Calculated properties

PET-OMat-S (machine-learned potential) predicts that Hg₃Sb₂ in #224 has a volume of 32.6 Å³/atom.